Simulation summary

r2SCAN meta-GGA predicts that Na3AgS2 (Ibam) has a maximum polar-mode LO frequency ω_LO of 339 cm-1.
r2SCAN meta-GGA predicts that barium zinc fluoride (Pnma) has a maximum polar-mode LO frequency ω_LO of 516 cm-1.
r2SCAN meta-GGA predicts that zirconium molybdate (C2/c) has a maximum polar-mode LO frequency ω_LO of 1024 cm-1.
r2SCAN meta-GGA gives Cu₂SiS₃ (Imm2) a maximum polar-mode LO frequency ω_LO of 588 cm-1.
PBEsol+U gives LiEuAsS₃ (P2₁/c) a maximum polar-mode LO frequency ω_LO of 393 cm-1.
r2SCAN meta-GGA predicts that AgGaOS (P2₁/c) (remark: has imaginary modes) has a maximum polar-mode LO frequency ω_LO of 687 cm-1.
r2SCAN meta-GGA gives Li2SnS3 (C2/c) a maximum polar-mode LO frequency ω_LO of 384 cm-1.
r2SCAN meta-GGA gives IrP3O9 (P-1) a maximum polar-mode LO frequency ω_LO of 1274 cm-1.
r2SCAN and r2SCAN+rVV10 predicts that Al₂SnTe (I4̄2d) has a maximum polar-mode LO frequency ω_LO of 351 cm-1.
r2SCAN+U and HSE06 predicts that nickel ultraphosphate (P2₁/c) has a maximum polar-mode LO frequency ω_LO of 1407 cm-1.
r2SCAN and r2SCAN+rVV10 gives KZnAs (P6₃/mmc) a maximum polar-mode LO frequency ω_LO of 272 cm-1.
r2SCAN meta-GGA gives BiHfTaO₆ (P3̄1c) a maximum polar-mode LO frequency ω_LO of 676 cm-1.
r2SCAN and r2SCAN+rVV10 predicts that HgP2 (P63/mmc) has a maximum polar-mode LO frequency ω_LO of 59 cm-1.
r2SCAN meta-GGA predicts that Pb2TiO(SeO3)2ClF (P21) has a maximum polar-mode LO frequency ω_LO of 892 cm-1.
r2SCAN and PBEsol+U gives Nd₄MnOSe₆ (P6₃mc) a maximum polar-mode LO frequency ω_LO of 406 cm-1.
r2SCAN meta-GGA gives Au3SnP7 (P21/m) a maximum polar-mode LO frequency ω_LO of 462 cm-1.